L12 Fe3Ge (spins parallel) was studied in HSE06, where its calculated energy gap equals 0.00 eV. C10H8As3O6Ta (C2) was studied in r²SCAN+D3(BJ), where its calculated energy gap equals 1.84 eV. CdCs2AsH (P21/m) was studied in PBEsol, where its calculated energy gap equals 1.42 eV. PdPt5Mo4 (P4/mmm) was studied in HSE06, where its calculated energy gap equals 0.00 eV.